Relaxed structures from a DFT study of a neutral S atom on C's site in H-covered 4H-SiC(11-20)

They can include metastable forms, forms that only their symmetry keeps from distorting, and reference structures, such as a clean host or a free molecule. Many lattices were held, and may come from another functional. Learned potentials proposed many of the starting structures, and made any amorphous part.

A slab (63 C, 32 H, 1 S and 64 Si atoms), relaxed in r2SCAN+rVV10 with the first 32 atoms held:
160
Lattice="10.6518 0 0 0 10.0684 0 0 0 25" pbc="T T F"
H 2.848 2.021 6
H 8.174 2.021 6
H 1.073 4.538 6
H 6.399 4.538 6
H 4.253 7.055 6
H 9.579 7.055 6
H 0.702 9.572 6
H 6.028 9.572 6
H 0.509 2.25 6.335
H 5.835 2.25 6.335
H 4.06 4.767 6.335
H 9.386 4.767 6.335
H 1.266 7.284 6.335
H 6.592 7.284 6.335
H 3.041 9.801 6.335
H 8.367 9.801 6.335
Si 0 0 7.217
Si 5.326 0 7.217
C 0 1.89 7.217
C 5.326 1.89 7.217
Si 3.551 2.517 7.217
Si 8.877 2.517 7.217
C 3.551 4.407 7.217
C 8.877 4.407 7.217
Si 1.775 5.034 7.217
Si 7.101 5.034 7.217
C 1.775 6.924 7.217
C 7.101 6.924 7.217
Si 3.551 7.551 7.217
Si 8.877 7.551 7.217
C 3.551 9.441 7.217
C 8.877 9.441 7.217
Si 2.654 0.006 8.736
Si 7.982 0.002 8.738
C 2.662 1.896 8.743
C 7.99 1.895 8.744
Si 0.891 2.521 8.74
Si 6.221 2.519 8.739
C 0.892 4.401 8.745
C 6.219 4.401 8.746
Si 4.451 5.037 8.737
Si 9.773 5.04 8.741
C 4.443 6.927 8.734
C 9.762 6.93 8.744
Si 0.878 7.556 8.736
Si 6.214 7.557 8.738
C 0.884 9.438 8.744
C 6.212 9.437 8.743
Si 10.644 0.002 10.28
C 0.002 1.896 10.278
C 5.33 1.89 10.276
Si 3.558 2.518 10.274
Si 8.88 2.521 10.282
C 3.556 4.405 10.276
C 8.883 4.407 10.28
Si 1.778 5.037 10.278
Si 7.108 5.036 10.279
C 1.775 6.929 10.271
C 7.097 6.928 10.272
Si 3.543 7.556 10.25
Si 8.873 7.553 10.287
C 3.554 9.441 10.27
C 8.872 9.439 10.27
Si 5.331 10.067 10.279
Si 2.654 0.01 11.793
Si 8.008 0.006 11.816
C 2.665 1.894 11.808
C 7.996 1.897 11.818
Si 0.888 2.52 11.816
Si 6.222 2.51 11.813
C 0.893 4.406 11.818
C 6.218 4.395 11.815
Si 4.449 5.022 11.81
Si 9.764 5.045 11.822
C 4.438 6.924 11.793
C 9.759 6.933 11.821
Si 6.226 7.549 11.816
Si 0.858 7.553 11.798
C 0.895 9.439 11.809
C 6.221 9.435 11.822
Si 3.436 7.628 13.166
Si 0.016 0.008 13.349
Si 3.557 2.479 13.348
C 3.55 4.375 13.348
C 1.753 6.924 13.347
C 7.118 6.886 13.303
C 3.541 9.457 13.348
C 8.918 9.466 13.321
C 0.024 1.898 13.363
C 5.336 1.886 13.354
Si 8.888 2.502 13.367
C 8.888 4.393 13.363
Si 1.771 5.024 13.357
Si 7.113 5.018 13.351
Si 8.877 7.586 13.415
Si 5.334 10.066 13.361
C 2.682 1.881 14.908
C 8.024 1.859 14.901
Si 0.905 2.511 14.903
Si 6.257 2.459 14.902
C 0.909 4.398 14.903
C 6.242 4.359 14.902
Si 4.451 4.793 14.905
Si 9.779 5.026 14.9
C 9.817 6.899 14.9
S 4.503 6.957 14.933
Si 0.892 7.553 14.91
Si 6.858 7.778 14.908
C 0.896 9.438 14.908
C 6.184 9.504 14.904
Si 8.032 9.975 14.908
Si 2.663 10.061 14.914
C 0.022 1.896 16.443
Si 8.894 2.506 16.429
C 8.889 4.389 16.438
Si 1.776 5.029 16.447
Si 7.122 5.014 16.449
Si 8.878 7.587 16.383
Si 5.331 10.064 16.449
Si 0.013 0.011 16.461
C 5.332 1.88 16.453
Si 3.561 2.485 16.46
C 3.551 4.375 16.465
C 1.748 6.925 16.485
C 7.13 6.877 16.515
C 3.539 9.458 16.493
C 8.924 9.46 16.496
Si 3.423 7.635 16.696
C 7.985 1.884 17.949
C 0.861 4.391 17.947
C 6.197 4.362 17.95
C 9.766 6.925 17.946
C 6.259 9.409 17.944
Si 2.649 0.038 18.028
Si 8.012 0.014 17.988
C 2.643 1.899 17.979
Si 0.889 2.533 17.972
Si 6.233 2.503 17.973
Si 4.46 5.019 17.987
Si 9.764 5.059 17.963
C 4.465 6.903 18.033
Si 6.236 7.547 17.986
Si 0.836 7.566 18.012
C 0.918 9.43 17.978
H 8.492 2.268 18.844
H 9.209 7.288 18.82
H 3.154 2.288 18.869
H 1.372 4.747 18.854
H 6.717 4.715 18.853
H 0.376 9.785 18.868
H 5.743 9.754 18.854
H 4.034 7.218 18.994
H 5.545 2.028 19.211
H 0.195 2.059 19.206
H 3.763 4.54 19.213
H 9.08 4.58 19.2
H 1.56 7.094 19.233
H 6.893 7.093 19.247
H 3.363 9.644 19.254
H 8.658 9.625 19.253

A slab (63 C, 32 H, 1 S and 64 Si atoms), relaxed in r2SCAN+rVV10 with the first 32 atoms held:
160
Lattice="10.6518 0 0 0 10.0684 0 0 0 25" pbc="T T F"
H 2.848 2.021 6
H 8.174 2.021 6
H 1.073 4.538 6
H 6.399 4.538 6
H 4.253 7.055 6
H 9.579 7.055 6
H 0.702 9.572 6
H 6.028 9.572 6
H 0.509 2.25 6.335
H 5.835 2.25 6.335
H 4.06 4.767 6.335
H 9.386 4.767 6.335
H 1.266 7.284 6.335
H 6.592 7.284 6.335
H 3.041 9.801 6.335
H 8.367 9.801 6.335
Si 0 0 7.217
Si 5.326 0 7.217
C 0 1.89 7.217
C 5.326 1.89 7.217
Si 3.551 2.517 7.217
Si 8.877 2.517 7.217
C 3.551 4.407 7.217
C 8.877 4.407 7.217
Si 1.775 5.034 7.217
Si 7.101 5.034 7.217
C 1.775 6.924 7.217
C 7.101 6.924 7.217
Si 3.551 7.551 7.217
Si 8.877 7.551 7.217
C 3.551 9.441 7.217
C 8.877 9.441 7.217
Si 2.653 0.007 8.737
Si 7.981 0.004 8.74
C 2.662 1.897 8.742
C 7.989 1.895 8.744
Si 0.891 2.522 8.74
Si 6.219 2.52 8.741
C 0.892 4.402 8.746
C 6.218 4.402 8.746
Si 4.448 5.037 8.739
Si 9.774 5.038 8.741
C 4.443 6.928 8.733
C 9.765 6.929 8.742
Si 0.881 7.556 8.737
Si 6.211 7.557 8.738
C 0.883 9.438 8.745
C 6.21 9.437 8.744
Si 5.324 0.002 10.278
Si 10.646 0.004 10.282
C 0.001 1.896 10.277
C 5.328 1.895 10.279
Si 3.554 2.518 10.278
Si 8.879 2.519 10.281
C 3.555 4.406 10.278
C 8.882 4.406 10.278
Si 1.779 5.035 10.281
Si 7.107 5.035 10.28
C 1.776 6.929 10.271
C 7.101 6.928 10.274
Si 3.547 7.557 10.253
Si 8.874 7.555 10.276
C 3.548 9.443 10.27
C 8.873 9.44 10.275
Si 2.651 0.011 11.804
Si 7.998 0.002 11.821
C 2.66 1.894 11.809
C 7.993 1.896 11.819
Si 0.885 2.517 11.82
Si 6.216 2.512 11.821
C 0.893 4.406 11.819
C 6.218 4.406 11.819
Si 4.442 5.025 11.818
Si 9.768 5.034 11.819
C 4.443 6.925 11.791
C 9.768 6.927 11.805
Si 0.878 7.557 11.806
Si 6.224 7.557 11.811
C 0.883 9.442 11.816
C 6.216 9.439 11.816
Si 3.448 7.626 13.183
C 3.546 4.378 13.35
C 7.134 6.923 13.338
Si 0.015 0.001 13.373
C 0.009 1.895 13.36
C 5.327 1.885 13.359
Si 3.541 2.481 13.361
Si 8.887 2.516 13.359
C 8.887 4.405 13.361
Si 1.769 5.031 13.368
Si 7.113 5.023 13.357
C 1.756 6.93 13.355
Si 8.918 7.556 13.357
C 8.889 9.442 13.356
C 3.538 9.459 13.35
Si 5.327 10.063 13.358
Si 8.01 0.012 14.9
C 2.664 1.887 14.907
C 8.003 1.895 14.894
Si 0.893 2.522 14.907
Si 6.226 2.48 14.908
C 0.899 4.411 14.905
C 6.234 4.375 14.896
Si 4.439 4.812 14.914
Si 9.778 5.04 14.908
C 9.78 6.931 14.901
Si 6.429 7.622 14.896
C 0.891 9.441 14.92
C 6.226 9.456 14.896
Si 2.669 10.058 14.949
S 4.382 6.971 15.019
Si 0.908 7.557 14.954
C 5.325 1.88 16.442
C 10.65 1.908 16.43
Si 8.893 2.527 16.438
C 8.887 4.406 16.438
Si 7.124 5.021 16.441
C 7.129 6.914 16.439
C 8.868 9.438 16.428
Si 10.632 0.023 16.457
Si 3.533 2.475 16.483
C 3.546 4.376 16.464
Si 1.773 5.058 16.464
C 1.717 6.924 16.505
Si 8.909 7.56 16.456
C 3.539 9.492 16.488
Si 5.293 10.058 16.454
Si 3.175 7.828 17.279
C 7.982 1.873 17.935
C 0.855 4.392 17.946
C 6.211 4.361 17.933
C 6.238 9.404 17.934
Si 7.983 0.003 17.961
C 2.616 1.88 17.983
Si 0.884 2.531 17.975
Si 6.233 2.501 17.961
Si 4.465 5.003 17.989
Si 9.772 5.07 17.978
C 9.755 6.934 17.978
Si 6.24 7.543 17.975
C 0.775 9.508 18.011
C 4.518 6.86 18.148
Si 0.87 7.638 18.096
Si 2.584 10.028 18.109
H 8.487 2.241 18.838
H 6.724 4.712 18.841
H 5.719 9.739 18.847
H 3.114 2.276 18.878
H 1.368 4.744 18.854
H 9.192 7.279 18.855
H 0.189 9.902 18.85
H 5.544 2.037 19.199
H 0.158 2.081 19.198
H 3.779 4.465 19.196
H 9.077 4.567 19.2
H 4.285 7.053 19.209
H 7.002 7.101 19.177
H 8.651 9.601 19.203
H 1.343 7.101 19.412
H 3.263 9.834 19.434

A slab (63 C, 32 H, 1 S and 64 Si atoms), relaxed in r2SCAN+rVV10 with the first 32 atoms held:
160
Lattice="10.6518 0 0 0 10.0684 0 0 0 25" pbc="T T F"
H 2.848 2.021 6
H 8.174 2.021 6
H 1.073 4.538 6
H 6.399 4.538 6
H 4.253 7.055 6
H 9.579 7.055 6
H 0.702 9.572 6
H 6.028 9.572 6
H 0.509 2.25 6.335
H 5.835 2.25 6.335
H 4.06 4.767 6.335
H 9.386 4.767 6.335
H 1.266 7.284 6.335
H 6.592 7.284 6.335
H 3.041 9.801 6.335
H 8.367 9.801 6.335
Si 0 0 7.217
Si 5.326 0 7.217
C 0 1.89 7.217
C 5.326 1.89 7.217
Si 3.551 2.517 7.217
Si 8.877 2.517 7.217
C 3.551 4.407 7.217
C 8.877 4.407 7.217
Si 1.775 5.034 7.217
Si 7.101 5.034 7.217
C 1.775 6.924 7.217
C 7.101 6.924 7.217
Si 3.551 7.551 7.217
Si 8.877 7.551 7.217
C 3.551 9.441 7.217
C 8.877 9.441 7.217
Si 2.65 0.005 8.737
Si 7.981 0.01 8.741
C 2.662 1.895 8.746
C 7.99 1.898 8.746
Si 0.889 2.527 8.745
Si 6.224 2.523 8.738
C 0.892 4.406 8.736
C 6.221 4.403 8.743
Si 4.457 5.038 8.716
Si 9.771 5.037 8.75
C 4.437 6.928 8.742
C 9.762 6.93 8.744
Si 0.879 7.552 8.74
Si 6.209 7.555 8.74
C 0.882 9.434 8.747
C 6.209 9.437 8.746
C 3.556 4.403 10.248
Si 10.639 0.007 10.274
C 5.33 1.892 10.281
C 10.649 1.889 10.274
Si 3.556 2.51 10.278
Si 8.882 2.535 10.285
C 8.889 4.415 10.29
Si 1.769 5.025 10.275
Si 7.137 5.034 10.268
C 1.767 6.926 10.285
C 7.096 6.927 10.278
Si 3.535 7.557 10.268
Si 8.868 7.558 10.276
C 3.547 9.435 10.274
C 8.869 9.443 10.274
Si 5.325 10.067 10.281
Si 4.551 5.104 11.626
Si 7.995 0.002 11.818
C 2.663 1.857 11.812
C 7.993 1.888 11.816
Si 0.882 2.507 11.812
Si 6.228 2.51 11.816
C 0.882 4.353 11.751
C 6.234 4.401 11.806
C 4.441 6.943 11.811
C 9.741 6.948 11.814
Si 0.86 7.575 11.814
Si 6.229 7.556 11.822
C 6.219 9.434 11.818
C 0.874 9.451 11.817
Si 2.653 10.034 11.811
Si 9.778 5.056 11.905
Si 10.645 0.009 13.368
C 5.355 1.863 13.37
C 10.65 1.901 13.37
Si 3.557 2.251 13.371
Si 8.854 2.515 13.369
S 3.473 4.414 13.38
C 8.808 4.368 13.373
Si 7.087 5.021 13.374
Si 1.121 5.221 13.372
C 7.087 6.922 13.372
C 1.738 6.973 13.371
Si 3.536 7.526 13.374
Si 8.873 7.553 13.369
C 3.552 9.423 13.371
C 8.87 9.444 13.369
Si 5.349 10.033 13.368
Si 9.776 5.058 14.839
Si 7.994 0.004 14.917
C 2.662 1.861 14.93
C 7.992 1.889 14.92
Si 0.88 2.509 14.925
Si 6.227 2.512 14.92
C 6.231 4.403 14.944
C 4.439 6.944 14.939
C 9.739 6.95 14.927
Si 0.858 7.577 14.924
Si 6.227 7.556 14.92
C 6.218 9.435 14.916
C 0.873 9.452 14.919
Si 2.652 10.036 14.929
C 0.882 4.357 14.996
Si 4.549 5.105 15.133
Si 8.883 2.541 16.449
Si 5.32 0.001 16.451
Si 10.635 0.011 16.459
C 5.323 1.89 16.452
C 10.643 1.889 16.462
Si 3.558 2.517 16.463
C 3.554 4.405 16.521
C 8.882 4.416 16.451
Si 1.77 5.03 16.478
Si 7.135 5.036 16.482
C 1.77 6.926 16.453
C 7.096 6.926 16.464
Si 3.532 7.562 16.479
Si 8.864 7.564 16.461
C 3.548 9.435 16.465
C 8.87 9.444 16.46
Si 2.649 0.017 17.986
Si 7.981 0.025 17.978
C 2.64 1.887 17.963
C 7.97 1.894 17.957
Si 0.887 2.532 17.979
Si 6.219 2.523 17.98
C 0.859 4.394 17.987
C 6.192 4.387 17.985
Si 9.762 5.05 17.978
C 4.449 6.926 17.987
C 9.777 6.925 17.965
Si 0.875 7.558 17.979
Si 6.206 7.563 17.984
C 0.909 9.421 17.953
C 6.237 9.425 17.952
Si 4.451 5.052 18.05
H 3.149 2.258 18.863
H 8.475 2.267 18.858
H 1.358 4.733 18.905
H 6.728 4.7 18.894
H 3.95 7.313 18.886
H 9.273 7.294 18.867
H 0.394 9.767 18.862
H 5.72 9.777 18.856
H 0.203 2.047 19.216
H 5.522 2.034 19.207
H 9.068 4.593 19.218
H 1.572 7.09 19.213
H 6.9 7.099 19.222
H 3.339 9.616 19.223
H 8.667 9.624 19.217
H 3.772 4.598 19.297

A slab (63 C, 32 H, 1 S and 64 Si atoms), relaxed in r2SCAN+rVV10 with the first 32 atoms held:
160
Lattice="10.6518 0 0 0 10.0684 0 0 0 25" pbc="T T F"
H 2.848 2.021 6
H 8.174 2.021 6
H 1.073 4.538 6
H 6.399 4.538 6
H 4.253 7.055 6
H 9.579 7.055 6
H 0.702 9.572 6
H 6.028 9.572 6
H 0.509 2.25 6.335
H 5.835 2.25 6.335
H 4.06 4.767 6.335
H 9.386 4.767 6.335
H 1.266 7.284 6.335
H 6.592 7.284 6.335
H 3.041 9.801 6.335
H 8.367 9.801 6.335
Si 0 0 7.217
Si 5.326 0 7.217
C 0 1.89 7.217
C 5.326 1.89 7.217
Si 3.551 2.517 7.217
Si 8.877 2.517 7.217
C 3.551 4.407 7.217
C 8.877 4.407 7.217
Si 1.775 5.034 7.217
Si 7.101 5.034 7.217
C 1.775 6.924 7.217
C 7.101 6.924 7.217
Si 3.551 7.551 7.217
Si 8.877 7.551 7.217
C 3.551 9.441 7.217
C 8.877 9.441 7.217
Si 2.661 0.002 8.742
Si 7.975 0.005 8.741
C 2.665 1.893 8.745
C 7.989 1.897 8.745
Si 0.896 2.52 8.736
Si 6.218 2.523 8.743
C 0.893 4.401 8.746
C 6.22 4.404 8.748
Si 4.451 5.039 8.74
Si 9.772 5.039 8.74
C 4.436 6.929 8.74
C 9.764 6.93 8.741
Si 0.875 7.56 8.715
Si 6.209 7.555 8.748
C 0.889 9.438 8.741
C 6.208 9.436 8.739
Si 5.343 0.007 10.281
Si 10.639 0.012 10.259
C 0.001 1.894 10.269
C 5.333 1.898 10.281
Si 3.561 2.513 10.279
Si 8.878 2.522 10.281
C 3.558 4.398 10.277
C 8.883 4.408 10.281
Si 1.788 5.023 10.275
Si 7.103 5.048 10.287
C 1.775 6.924 10.252
C 7.096 6.934 10.283
Si 3.562 7.552 10.281
Si 8.843 7.556 10.265
C 3.556 9.438 10.285
C 8.88 9.441 10.272
Si 0.772 7.628 11.625
Si 2.67 0.001 11.824
Si 8.003 0.011 11.813
C 2.673 1.89 11.817
C 8.012 1.901 11.826
Si 0.892 2.48 11.811
Si 6.225 2.506 11.832
C 0.887 4.375 11.81
C 6.226 4.396 11.825
Si 4.45 5.022 11.816
Si 9.76 5.025 11.823
C 4.457 6.89 11.767
C 9.74 6.925 11.809
C 0.877 9.458 11.809
C 6.254 9.468 11.785
Si 6.215 7.588 11.88
C 0.017 1.882 13.372
C 5.362 1.866 13.368
Si 3.592 2.463 13.368
Si 8.892 2.512 13.369
C 3.578 4.362 13.369
C 8.895 4.398 13.37
Si 1.786 4.79 13.369
Si 7.114 5.028 13.366
C 7.152 6.902 13.37
S 1.849 6.954 13.377
Si 8.881 7.553 13.373
Si 4.196 7.784 13.37
C 8.883 9.439 13.373
C 3.525 9.51 13.371
Si 5.371 9.982 13.37
Si 0 10.062 13.375
Si 2.671 0.003 14.916
Si 8.005 0.011 14.931
C 2.673 1.891 14.919
C 8.013 1.901 14.912
Si 0.894 2.481 14.929
Si 6.227 2.507 14.901
C 0.888 4.376 14.93
C 6.226 4.398 14.905
Si 4.452 5.024 14.919
Si 9.762 5.028 14.915
C 9.742 6.927 14.939
Si 6.215 7.589 14.859
C 0.878 9.459 14.943
C 4.456 6.892 14.976
C 6.256 9.469 14.954
Si 0.774 7.629 15.128
C 5.33 1.897 16.449
Si 7.107 5.051 16.441
Si 5.342 0.01 16.457
Si 10.64 0.014 16.494
C 0 1.892 16.473
Si 3.565 2.52 16.453
Si 8.883 2.528 16.452
C 3.555 4.4 16.458
C 8.882 4.408 16.454
Si 1.79 5.027 16.465
C 1.775 6.926 16.511
C 7.102 6.933 16.453
Si 3.559 7.558 16.462
Si 8.844 7.561 16.483
C 3.561 9.438 16.452
C 8.886 9.441 16.476
C 6.193 4.393 17.944
Si 2.677 0.014 17.983
Si 7.977 0.022 17.991
C 2.654 1.886 17.962
C 7.971 1.894 17.958
Si 0.903 2.524 17.989
Si 6.221 2.533 17.969
C 0.864 4.385 17.96
Si 9.768 5.046 17.983
Si 4.45 5.052 17.981
C 4.455 6.924 17.974
C 9.778 6.921 17.988
Si 0.875 7.565 18.044
Si 6.211 7.56 17.972
C 0.927 9.427 17.987
C 6.237 9.424 17.97
H 3.167 2.256 18.859
H 8.477 2.267 18.857
H 1.379 4.74 18.865
H 6.71 4.743 18.85
H 3.954 7.29 18.879
H 9.251 7.268 18.887
H 0.431 9.794 18.899
H 5.721 9.758 18.881
H 0.216 2.054 19.228
H 5.53 2.065 19.208
H 3.763 4.577 19.217
H 9.081 4.566 19.216
H 6.898 7.088 19.213
H 3.376 9.621 19.217
H 8.669 9.638 19.235
H 1.561 7.096 19.285

A slab (63 C, 32 H, 1 S and 64 Si atoms), relaxed in r2SCAN+rVV10 with the first 32 atoms held:
160
Lattice="10.6518 0 0 0 10.0684 0 0 0 25" pbc="T T F"
H 2.848 2.021 6
H 8.174 2.021 6
H 1.073 4.538 6
H 6.399 4.538 6
H 4.253 7.055 6
H 9.579 7.055 6
H 0.702 9.572 6
H 6.028 9.572 6
H 0.509 2.25 6.335
H 5.835 2.25 6.335
H 4.06 4.767 6.335
H 9.386 4.767 6.335
H 1.266 7.284 6.335
H 6.592 7.284 6.335
H 3.041 9.801 6.335
H 8.367 9.801 6.335
Si 0 0 7.217
Si 5.326 0 7.217
C 0 1.89 7.217
C 5.326 1.89 7.217
Si 3.551 2.517 7.217
Si 8.877 2.517 7.217
C 3.551 4.407 7.217
C 8.877 4.407 7.217
Si 1.775 5.034 7.217
Si 7.101 5.034 7.217
C 1.775 6.924 7.217
C 7.101 6.924 7.217
Si 3.551 7.551 7.217
Si 8.877 7.551 7.217
C 3.551 9.441 7.217
C 8.877 9.441 7.217
Si 2.658 0.005 8.741
Si 7.978 0.007 8.742
C 2.665 1.897 8.747
C 7.988 1.897 8.744
Si 0.893 2.52 8.739
Si 6.218 2.521 8.743
C 0.892 4.401 8.747
C 6.218 4.402 8.747
Si 4.448 5.038 8.743
Si 9.772 5.037 8.742
C 4.439 6.929 8.744
C 9.766 6.929 8.739
Si 0.879 7.561 8.715
Si 6.208 7.558 8.738
C 0.886 9.44 8.74
C 6.208 9.437 8.745
C 1.779 6.925 10.247
Si 5.334 0.003 10.288
Si 10.638 0.012 10.264
C 5.331 1.896 10.284
C 10.649 1.895 10.27
Si 3.556 2.515 10.288
Si 8.875 2.519 10.284
C 3.556 4.408 10.285
C 8.881 4.406 10.281
Si 1.78 5.026 10.282
Si 7.105 5.035 10.285
C 7.102 6.927 10.268
Si 3.558 7.56 10.279
Si 8.861 7.559 10.265
C 3.553 9.441 10.281
C 8.87 9.443 10.275
Si 0.777 7.631 11.626
Si 8.002 0.003 11.832
C 2.668 1.888 11.826
C 7.997 1.895 11.821
Si 0.879 2.483 11.821
Si 6.224 2.517 11.826
C 0.882 4.379 11.812
C 6.22 4.406 11.824
Si 4.448 5.026 11.826
Si 9.753 5.027 11.832
C 4.468 6.926 11.806
C 9.739 6.928 11.81
Si 6.248 7.558 11.821
C 6.227 9.443 11.82
C 0.878 9.461 11.806
Si 2.669 10.066 11.827
Si 0.006 0.005 13.385
Si 5.363 0.011 13.374
C 5.347 1.896 13.367
C 10.651 1.895 13.368
Si 3.569 2.484 13.378
Si 8.876 2.515 13.373
C 3.572 4.38 13.37
C 8.876 4.4 13.367
Si 1.773 4.798 13.381
Si 7.105 5.038 13.375
C 7.104 6.932 13.37
S 1.736 6.964 13.444
Si 3.791 7.631 13.375
Si 8.877 7.556 13.39
C 8.881 9.442 13.378
C 3.577 9.461 13.366
Si 2.66 0.007 14.918
Si 7.988 0.011 14.939
C 2.672 1.896 14.912
C 7.996 1.902 14.91
Si 6.226 2.524 14.92
C 0.88 4.374 14.934
C 6.22 4.412 14.911
Si 4.448 5.032 14.928
Si 9.754 5.032 14.921
C 4.458 6.93 14.935
C 9.699 6.901 14.914
Si 6.251 7.559 14.944
C 6.216 9.444 14.915
C 0.898 9.514 14.903
Si 0.873 2.471 14.95
Si 0.561 7.794 15.498
C 5.326 1.897 16.446
Si 5.316 0.006 16.457
C 10.638 1.868 16.483
Si 3.56 2.527 16.454
Si 8.884 2.518 16.465
C 3.553 4.408 16.453
C 8.876 4.401 16.456
Si 1.78 5.039 16.478
Si 7.113 5.055 16.461
C 7.107 6.938 16.482
Si 3.533 7.565 16.481
Si 8.913 7.598 16.513
C 3.54 9.444 16.456
C 8.816 9.474 16.485
Si 10.623 9.993 16.523
C 1.795 6.909 16.565
Si 2.666 0.025 18.005
Si 7.946 0.037 18.002
C 2.65 1.897 17.958
C 7.956 1.904 17.971
Si 0.888 2.518 17.987
Si 6.211 2.537 17.977
C 0.857 4.378 17.961
C 6.184 4.396 17.951
Si 9.76 5.031 18.001
Si 4.443 5.06 17.984
C 4.454 6.929 17.975
Si 6.202 7.57 17.994
C 6.209 9.433 17.972
C 9.733 6.896 18.055
Si 0.821 7.595 18.068
C 0.921 9.462 18.067
H 3.157 2.279 18.854
H 8.459 2.282 18.87
H 1.369 4.744 18.864
H 6.699 4.74 18.861
H 3.924 7.288 18.868
H 5.672 9.767 18.871
H 9.195 7.198 18.963
H 0.475 9.86 18.99
H 0.218 2.057 19.238
H 5.507 2.068 19.206
H 9.077 4.498 19.215
H 3.751 4.583 19.215
H 6.889 7.107 19.235
H 3.408 9.642 19.215
H 8.634 9.641 19.242
H 1.484 7.123 19.344

A slab (63 C, 32 H, 1 S and 64 Si atoms), relaxed in r2SCAN+rVV10 with the first 32 atoms held:
160
Lattice="10.6518 0 0 0 10.0684 0 0 0 25" pbc="T T F"
H 2.848 2.021 6
H 8.174 2.021 6
H 1.073 4.538 6
H 6.399 4.538 6
H 4.253 7.055 6
H 9.579 7.055 6
H 0.702 9.572 6
H 6.028 9.572 6
H 0.509 2.25 6.335
H 5.835 2.25 6.335
H 4.06 4.767 6.335
H 9.386 4.767 6.335
H 1.266 7.284 6.335
H 6.592 7.284 6.335
H 3.041 9.801 6.335
H 8.367 9.801 6.335
Si 0 0 7.217
Si 5.326 0 7.217
C 0 1.89 7.217
C 5.326 1.89 7.217
Si 3.551 2.517 7.217
Si 8.877 2.517 7.217
C 3.551 4.407 7.217
C 8.877 4.407 7.217
Si 1.775 5.034 7.217
Si 7.101 5.034 7.217
C 1.775 6.924 7.217
C 7.101 6.924 7.217
Si 3.551 7.551 7.217
Si 8.877 7.551 7.217
C 3.551 9.441 7.217
C 8.877 9.441 7.217
Si 2.646 0.01 8.735
Si 7.984 0.002 8.743
C 2.659 1.889 8.74
C 7.99 1.893 8.749
Si 0.895 2.535 8.742
Si 6.22 2.51 8.741
C 6.214 4.397 8.729
Si 4.433 5.03 8.741
Si 9.806 5.036 8.727
C 9.761 6.928 8.744
Si 0.878 7.558 8.736
Si 6.197 7.561 8.73
C 0.88 9.437 8.743
C 6.21 9.433 8.745
C 0.901 4.412 8.753
C 4.432 6.929 8.753
Si 7.217 5.104 10.098
C 3.545 4.355 10.217
Si 0.005 0.003 10.282
C 0.005 1.888 10.277
C 5.324 1.857 10.273
Si 3.544 2.508 10.278
Si 8.893 2.512 10.282
C 8.9 4.402 10.267
C 1.751 6.946 10.275
C 7.104 6.943 10.272
Si 3.52 7.578 10.279
Si 8.89 7.558 10.285
C 8.88 9.436 10.28
C 3.534 9.452 10.279
Si 5.312 10.035 10.276
Si 1.788 5.054 10.364
Si 2.655 0.011 11.833
C 2.66 1.902 11.832
C 8.018 1.864 11.832
Si 6.22 2.252 11.832
Si 0.866 2.515 11.831
C 0.821 4.369 11.832
S 6.135 4.415 11.842
Si 9.753 5.024 11.835
Si 3.784 5.223 11.838
C 9.751 6.924 11.832
C 4.401 6.976 11.833
Si 6.199 7.528 11.834
Si 0.885 7.554 11.831
C 0.881 9.444 11.83
C 6.214 9.425 11.832
Si 8.011 10.035 11.832
Si 1.787 5.057 13.302
Si 0.006 0.004 13.381
C 0.002 1.889 13.383
C 5.325 1.86 13.391
Si 3.544 2.51 13.389
Si 8.888 2.512 13.386
C 8.896 4.403 13.403
C 1.751 6.95 13.388
C 7.104 6.945 13.397
Si 3.522 7.578 13.389
Si 8.892 7.558 13.382
C 8.881 9.437 13.382
C 3.536 9.453 13.384
Si 5.316 10.036 13.392
C 3.544 4.357 13.461
Si 7.214 5.107 13.592
Si 2.651 0.012 14.928
Si 7.988 0.004 14.922
C 2.657 1.894 14.926
C 7.99 1.897 14.921
Si 0.889 2.537 14.916
Si 6.216 2.514 14.928
C 0.895 4.418 14.913
Si 4.43 5.03 14.938
Si 9.794 5.038 14.944
C 4.43 6.931 14.918
C 9.757 6.931 14.927
Si 0.878 7.562 14.926
Si 6.199 7.559 14.941
C 0.88 9.447 14.923
C 6.211 9.438 14.927
C 6.217 4.407 14.969
Si 1.78 5.042 16.449
Si 5.313 0.009 16.46
Si 10.643 0.014 16.454
C 5.32 1.897 16.46
C 10.647 1.901 16.457
Si 3.55 2.535 16.453
Si 8.883 2.531 16.462
C 3.55 4.414 16.483
C 8.878 4.41 16.48
Si 7.111 5.041 16.509
C 1.775 6.933 16.459
C 7.098 6.93 16.475
Si 3.54 7.56 16.458
Si 8.869 7.561 16.462
C 3.547 9.442 16.459
C 8.873 9.443 16.459
Si 2.654 0.024 17.983
Si 7.98 0.021 17.983
C 2.642 1.894 17.962
C 7.965 1.891 17.966
Si 0.891 2.535 17.978
Si 6.211 2.525 17.989
C 0.868 4.397 17.961
C 6.179 4.39 17.999
Si 4.432 5.057 18.006
Si 9.778 5.054 18
C 4.45 6.93 17.97
C 9.782 6.928 17.969
Si 0.883 7.566 17.98
Si 6.2 7.569 17.994
C 0.911 9.429 17.955
C 6.234 9.43 17.961
H 3.15 2.265 18.863
H 8.474 2.262 18.866
H 1.393 4.737 18.866
H 6.683 4.719 18.919
H 3.936 7.306 18.865
H 9.276 7.302 18.869
H 0.396 9.777 18.863
H 5.722 9.784 18.867
H 5.521 2.04 19.22
H 0.201 2.062 19.216
H 9.095 4.599 19.247
H 1.574 7.1 19.219
H 6.887 7.101 19.234
H 3.342 9.624 19.221
H 8.668 9.62 19.22
H 3.745 4.602 19.25
